Computed values

We ran rev-vdW-DF2 on EtCp adsorbed on Al/Co-terminated CoAl(110) and found that its Bader charge on the adsorbate (net) is -0.72 e, its ΔWF on adsorption, 0.91 nm² per adsorbate is -0.80 eV and its maximum harmonic vibrational wavenumber of the adsorbate is 3106 cm^-1.
We ran r2SCAN+rVV10 on SiH4 on AlN(10-10) with OH on all top Al sites and H on all top N sites, one per site (adsorbed without dissociation, 1.08/nm²) (remark: the surface is metastable, as it has a lower form) and found that its min. nonbonded d(Si···O), Si in adsorbate, O in surface is 3.25 Å and its largest Δd(Si-H) on adsorption is 0.002 Å.